DFT results

| Compound | Space group | System | Method | Remark | Result | observed |
|---|---|---|---|---|---|---|
| ZrNbNi4Si4 | #65 | - | DFT-PBEsol | - | volume 13.0 Å³/atom | - |
| SiGeO4 | I41md | +1% uniaxial strain along [001] | PET-MAD-S 1.6 (machine-learned potential) | without LO-TO splitting | highest zone-center phonon 895 cm-1 | - |
| PtCo2RuSi4 | #166 | - | SevenNet-0 (machine-learned potential) | doubtful: it relaxed to a cell whose proportions differ from the given one's by over 8% | bulk modulus 190 GPa | - |
| Mg3Sb2 | P-3m1 | on the lattice of Mg3Bi2 | PET-OMat-S (machine-learned potential) | - | elastic constant C11 53.25 GPa; elastic constant C12 27.33 GPa; elastic constant C13 12.67 GPa; elastic constant C33 52.20 GPa; elastic constant C44 3.94 GPa | - |
| Pb4CdSeTe4 | R3m | - | DFT-PBE | - | density 7.720 g/cm³; mean distance to the nearest neighbour 3.155 Å; lattice constant a 4.536 Å; lattice constant c 55.43 Å; mean distance from the Cd site to its 6 nearest neighbours 3.048 Å | - |
| Fe2SrP4O14 | #2 | - | rSCAN | not the ground state; doubtful | electron effective mass 7.95 m_e | - |
| wurtzite CuCl | P63mc | - | GFN1-xTB (tight binding) | - | lowest optical phonon at the zone centre (negative if imaginary) 50.85 cm⁻¹ | - |
| InB7N8 | Cmm2 | - | PBE+D3(BJ) | - | volume 9.8 Å³/atom | - |
| InAlN2 | Cm | +0.8% biaxial strain in the (001) plane | HSE06@PBE | - | calculated smallest direct gap 2.212 eV | Al0.5In0.5N (alloy, wurtzite, P63mc): optical gap = 2.56 eV (film, sputtered on sapphire, degenerate n-type 10^20-10^21 cm-3, Burstein-Moss shifted) |
| SnCdO2 | #129 | at 0.5 gigapascals | DFT (LDA) | - | hole mass (harmonic mean over directions) 0.650 m_e | - |
| PbGe | #186 | - | LDA (VWN) | - | density of states within about 0.2 eV of the Fermi level 0.189 states/eV per atom; mean Fermi velocity 4.910 10⁵ m/s | - |
| Zn2Cd4S3Se3 | #156 | - | DFT-PBEsol | - | formation energy -0.60 eV/atom | - |
| ordered Hf0.75Zr0.25Se2 | #115 | - | HSE06@PBE | - | calculated band gap 0.90 eV | - |
| rock-salt HfN | - | - | RPBE | - | formation energy -1.53 eV/atom | formation enthalpy = -88.2 kcal/mol (B1, 298 K) |
| ordered Sn0.5Ge0.25Si0.25 | #6 | ε_[001] = -3%, uniaxial | DFT-r2SCAN | - | volume 27.4 Å³/atom | - |
| Co3Mn3C8 | #166 | - | DFT-PBE | - | density 5.680 g/cm³; mean distance to the nearest neighbour 1.865 Å; lattice constant a 5.304 Å; lattice constant c 15.76 Å; mean distance from the C site to its 4 nearest neighbours 1.938 Å | - |